Computed values

ordered Zr0.5Ti0.5Te3 (P-1, No. 2)
functional: HSEsol
remark: doubtful: it includes the strain energy of another functional's geometry
formation energy referenced to the P21/m phases of ZrTe3 and TiTe3: 10.10 meV/atom